Computed values

trigonal InGa2As2Sb(11-20) slab (space group P3m1), 6.3 Å film
functional: PBEsol
surface energy: 0.59 J/m²

BaSr (space group Cmmm), (010) surface, 6.7 Å film
functional: PBEsol
surface energy: 0.38 J/m²

orthorhombic Rh2SiGe(010) slab (space group Pmc2_1), 19.3 Å film
functional: LDA
remark: doubtful: it includes the strain energy of another functional's geometry
surface energy: 2.56 J/m²

tetragonal magnesium fluoride(001) slab, 6.0 Å film
functional: r2SCAN
surface energy: 1.11 J/m²

cubic TiRuTe(110) slab (space group F-43m), 8.6 Å film
functional: r2SCAN
surface energy: 1.38 J/m²

hcp silver(0001) slab, 14.4 Å film
functional: PET-OMat-S (machine-learned potential)
surface energy: 0.69 J/m²
experimental value: Ag (Fm-3m): mean surface energy = 1.13 J/m²

hexagonal Ti (titanium) (space group P6/mmm), (11-20) surface, 6.8 Å film
functional: MEAM (force field)
surface energy: 2.17 J/m²
experimental value: Ti (phase not stated): mean surface energy = 1.7 J/m² (high temperature, printed temperature unit doubtful)

rhombohedral Cu2InAlO4(11-20) slab (space group R-3m), 4.6 Å film
functional: r2SCAN
remark: doubtful: it includes the strain energy of another functional's geometry
surface energy: 1.12 J/m²

InAl4 (space group I4/mmm), (110) surface, 6.3 Å film
functional: PET-OMat-S (machine-learned potential)
surface energy: 0.61 J/m²

monoclinic cobalt diantimonide(001) slab (space group P2_1/c), 11.5 Å film
functional: r2SCAN
remark: doubtful: it includes the strain energy of another functional's geometry
surface energy: 0.93 J/m²

trigonal Ta2TiC3(10-10) slab (space group P-3m1), 5.4 Å film
functional: PET-MAD-S 1.6 (machine-learned potential)
surface energy: 3.97 J/m²

tetragonal RuCuAl2(110) slab (space group P4/mmm), 4.3 Å film
functional: PET-OMAD-S (machine-learned potential)
surface energy: 1.87 J/m²

face-centered tetragonal indium(001) slab, 15.7 Å film
functional: r2SCAN
surface energy: 0.42 J/m²
experimental value: In (I4/mmm): mean surface energy = 0.674 J/m² (high temperature, near melting point)

In3PAs2 (space group P3m1), (11-20) surface, 6.4 Å film
functional: PET-OMAD-S (machine-learned potential)
surface energy: 0.60 J/m²

orthorhombic TaW3Mo(010) slab (space group Fmm2), 9.0 Å film
functional: PBEsol
surface energy: 3.30 J/m²

cubic cesium hexafluoroaluminate(110) slab (space group Fm-3m), 13.0 Å film
functional: r2SCAN
surface energy: 0.28 J/m²

tetragonal Ti2Mo2CN(100) slab (space group I-4m2), 6.3 Å film
functional: LDA
remark: doubtful: it includes the strain energy of another functional's geometry
surface energy: 2.49 J/m²

α-cadmium sulphate(100) slab (space group Pmn2_1), 6.5 Å film
functional: PBE+D3
remark: doubtful: it includes the strain energy of another functional's geometry
surface energy: 0.52 J/m²

orthorhombic NbVAsP(100) slab (space group Imm2), 6.6 Å film
functional: SevenNet-0 (machine-learned potential)
surface energy: 1.61 J/m²

tetragonal HfWTe8(100) slab (space group P422), 13.0 Å film
functional: PBEsol
surface energy: 0.22 J/m²

Heusler MnAu2Al(110) slab, 4.5 Å film
functional: PBE
surface energy: 0.93 J/m²

xenotime-type lutetium phosphate(110) slab, 7.2 Å film
functional: PBE+D3
remark: doubtful: it includes the strain energy of another functional's geometry
surface energy: 1.27 J/m²

cubic SrB6 (strontium hexaboride) (space group Pm-3m), (110) surface, 8.9 Å film
functional: r2SCAN
surface energy: 3.03 J/m²

L10 CuNi(110) slab (space group P4/mmm), 8.7 Å film
functional: MEAM (force field)
surface energy: 1.57 J/m²